SrB2O3F2 (space group P21, monoclinic) by G0W0@r2SCAN → offset of the lowest direct bandgap above the fundamental bandgap in one-shot GW before excitonic corrections 0.59 eV
Cs3LiCl4 (space group Amm2) by G0W0@r2SCAN → offset of the lowest direct bandgap above the fundamental bandgap in one-shot GW before excitonic corrections 0.00 eV
RbInBr4 (space group I41/a, tetragonal) by G0W0@r2SCAN → offset of the lowest direct bandgap above the fundamental bandgap in one-shot GW before excitonic corrections 0.00 eV
LiPF6 (space group R-3) by G0W0@r2SCAN → offset of the lowest direct bandgap above the fundamental bandgap in one-shot GW before excitonic corrections 0.00 eV